First-principles data

Crystal  Space group  Case  Theory  Remark  Voronoi spin population of the atom [electrons]
4H-SiC  -  substitutional Ti impurity at the Si site next to a substitutional Cl impurity at the C site (Ti(Si)–Cl(C)), 4H polytype, charge +2, spin 1/2, on the quasi-cubic site of C and the quasi-cubic site of Si, about Cs symmetry, nucleus: Si with 4 C at 1.85 to 1.94 Å, 2.67 Å from the atom with the most spin, mean of 2 alike  PBEsol on HSE06 geometries  -  0.023
monoclinic HfO2  P21/c  substitutional Ta impurity at the Hf site next to a substitutional Al impurity at the Hf site (Ta(Hf)–Al(Hf)), charge +1, spin 1/2, about C1 symmetry, nucleus: Hf with 7 O at 2.03 to 2.31 Å, 2.31 Å from the atom with the most spin  PBEsol on HSE06 geometries  a lower, rearranged state exists  -0.009